r²SCAN run on CaLaNi2Pt6B2 [Cmmm] finished: density of states at the Fermi level with spin-orbit coupling = 0.49 per eV per atom, cohesive energy E_c including the spin-orbit interaction = 5.51 eV per atom
r²SCAN run on Cu2PtLa [R3m] finished: unscreened Drude plasma frequency ħω_p = 4.01 eV, lowest bare plasma energy over all polarisations = 2.65 eV, lowest plasmon frequency = 8.80 eV, plasmonic figure of merit −ε′/ε″ at 633 nm = 0.34, total solar absorptance of an opaque surface = 41 %, T_vis of a 10 nm film = 30 %